Simulation summary

At the DFT-HSE06 level, ordered GaP0.5Sb0.5 [P3m1] shows a mean density of states in a window of roughly ±0.2 eV centred on E_F of 0.013 states/eV per atom.
At the N12 level, B5N4As [Imm2] (remark: doubtful: it relaxed to a cell whose proportions differ from the given one's by over 8%) shows a mean density of states in a window of roughly ±0.2 eV centred on E_F of 0.077 states/eV per atom.
At the optB88-vdW level, KAgAlF6 [C2] shows a mean density of states in a window of roughly ±0.2 eV centred on E_F of 0.783 states/eV per atom.
At the DFT-PBEsol level, VCo3Al2 [P4/mmm] (+2.4% uniaxial strain along [001], other dimensions held) shows a mean density of states in a window of roughly ±0.2 eV centred on E_F of 0.736 states/eV per atom, a spin polarisation of the electronic states near the Fermi level of 56.15 %, a maximum site-projected spin moment of 0.712 μB, a strain energy of 5.789 meV atom⁻¹ and a longitudinal stress in uniaxial tension (+) or compression (−) of 6.528 GPa.